Computed values

A Si vacancy neighboring interstitial F in 4H-SiC (4H polytype, charge -1, spin 1, on the hexagonal site of Si, about Cs symmetry, nucleus: C with 4 Si at 1.87 to 1.90 Å, 2.89 Å from the atom with the most spin, mean of 2 alike) was studied in DD-PBE0 on HSE06 geometries, where its ¹³C Fermi contact term a equals 7.34 MHz, its dipolar ¹³C hyperfine coupling constant T (A∥ = a<sub>iso</sub> + 2T) equals 1.49 MHz and its site spin magnetisation (Voronoi-cell integration) equals 0.027 electrons.